Crystal & Space group & System & Theory & Remark & Result \\
\hline
TaNb4Mo5 & P4/mmm & neutral Ta-on-Mo antisite (site 3 of 3), 40-atom cell, from the pure elements & r²SCAN & - & ΔE_f 0.28 eV \\
Ga2In4PAs5 & #25 & neutral Va_{As} (site 5 of 5), 24-atom cell & LDA & doubtful & M_tot per cell 0.000 μB; largest atomic spin magnetic moment 0.000 μB \\
Pt2Al3 intermetallic & #164 & - & SCAN+rVV10 & - & mean density of states in a window of roughly ±0.4 eV centred on E_F 0.178 states/eV per atom \\
CoPbO6At & P312 & (11-20) surface, 5.2 Å film & r2SCAN+rVV10 & - & electron affinity 5.52 eV \\